Computed values

tetragonal Li8Zn in I4/mmm by PBEsol (remark: doubtful: the k-mesh, or the interpolation on it, may be too coarse) -> density of states within about 0.2 eV of the Fermi level 0.413 states/eV per atom
tetragonal AgHfW in P4/nmm, lattice fixed to that of HfTaAg by PBEsol -> density of states within about 0.2 eV of the Fermi level 0.466 states/eV per atom
Zr4Pt2NiPd in Pm, +1.6% biaxial strain in the (001) plane, other dimensions held by PBEsol -> density of states within about 0.2 eV of the Fermi level 0.803 states/eV per atom, energy relative to the unstrained cell 10.66 meV/atom, mean in-plane stress, positive in tension 5.691 GPa
MgCo6GaC2 in Fm-3m, -3% uniaxial strain along [111] by PBEsol -> density of states within about 0.2 eV of the Fermi level 0.734 states/eV per atom, spin polarisation near the Fermi level -25.99 %, largest spin moment on one atom 0.169 μB, energy relative to the unstrained cell 7.739 meV/atom, uniaxial stress, positive in tension -7.996 GPa
tetragonal Ba2BiN6Sc in P4/mmm by PBEsol -> density of states within about 0.2 eV of the Fermi level 1.033 states/eV per atom
hexagonal F6K2Li in P-62m by r2SCAN -> density of states within about 0.2 eV of the Fermi level 1.736 states/eV per atom
monoclinic HfPd2Se6 in C2/m, lattice fixed to that of PtPd2Se6 by HSE06 -> density of states within about 0.2 eV of the Fermi level 0.253 states/eV per atom
rhombohedral Bi3Se4 in R-3m, uniaxial strain ∥ [0001]: -2% by r²SCAN+D3(BJ) -> density of states within about 0.2 eV of the Fermi level 0.378 states/eV per atom, energy relative to the unstrained cell 0.835 meV/atom, uniaxial stress, positive in tension -0.446 GPa
rhombohedral F6PbRh in R-3m by BEEF-vdW -> density of states within about 0.2 eV of the Fermi level 0.791 states/eV per atom, spin polarisation near the Fermi level -97.16 %, largest spin moment on one atom 0.657 μB
orthorhombic Ti5Zr in Amm2 by vdW-DF2 -> density of states within about 0.2 eV of the Fermi level 1.283 states/eV per atom
tetragonal AsBiLa2 in P4/mmm, lattice fixed to that of Y2AsBi by LDA (VWN)+SOC -> density of states within about 0.2 eV of the Fermi level 0.124 states/eV per atom
tetragonal AuRh8 in I4/mmm by WC -> density of states within about 0.2 eV of the Fermi level 1.571 states/eV per atom
orthorhombic Ge2NiSr in Cmcm, under biaxial strain of +2.4% in the (010) plane, other dimensions fixed by PBEsol -> density of states within about 0.2 eV of the Fermi level 0.547 states/eV per atom, energy relative to the unstrained cell 10.59 meV/atom, mean in-plane stress, positive in tension 3.606 GPa
orthorhombic CoFe2Ni4 in Imm2 by HSE12s -> density of states within about 0.2 eV of the Fermi level 0.282 states/eV per atom, spin polarisation near the Fermi level -38.31 %, largest spin moment on one atom 3.398 μB
tetragonal As2CdGe in P-4m2 by HSE06 -> density of states within about 0.2 eV of the Fermi level 0.043 states/eV per atom
AlAgF6 in R-3, -1% uniaxial strain along [0001] by AM05 (remark: doubtful: the average over energy may be far from the value at the Fermi level itself, and can even change the other way) -> density of states within about 0.2 eV of the Fermi level 1.325 states/eV per atom